Simulation summary

The (001) face of IrCs2OCl5 in Cmcm (4.3 Å thick) was studied in DFT-LDA, where its electron affinity χ equals 5.14 eV.
Within TM, Br substituting for I (BrI) in a sheet of CaI2 (1-in-24 replacement) is found to have an electron affinity χ of 2.75 eV.
Within N12-SX, the (100) face of ordered Cd0.8Zn0.2Te in I-4 (5.1 Å thick) is found to have an electron affinity χ of 3.23 eV.
The (100) face of Nb2CuO6 in P-1 (14.6 Å thick) was studied in HSE06 hybrid DFT (remark: not the ground state), where its electron affinity χ equals 4.15 eV.
Within DFT (PBEsol), the (010) face of Zn3Be2SSe4 in Cm (3.8 Å thick) is found to have an electron affinity χ of 3.05 eV.
The (100) face of NaFrH2 in P4/nmm (18.0 Å thick) was studied in DFT (PBEsol), where its electron affinity χ equals 1.19 eV.
Within r2SCAN meta-GGA, the (100) surface of In2AlPSb2 in I-4m2 (8.8 Å film) is found to have an electron affinity χ of 3.85 eV.
Within DFT (PBEsol), the (001) face of La2Sr2O5 in Cmce (13.6 Å thick) is found to have an electron affinity χ of 1.30 eV.